DD-r2SCANH+SOC gives Pb3Bi2Se6 [R-3m] a theoretical Eg (direct) of 0.336 eV. r2SCAN+rVV10 gives NiSr2BaSi2O8 [No. 164] a direction-averaged hole mass mh (harmonic mean) of 3.569 m_0 and a largest local spin magnetic moment μ_spin of 1.736 μ_B. SG4 predicts that YScInN3 [P3m1] (-0.75% biaxial strain in the (10-10) plane) has a cell volume per atom of 13 Å3/atom. r2SCAN meta-GGA predicts that stannite-type ZnCu2GeSe4 has a formation energy from the elements of -0.4 eV/atom.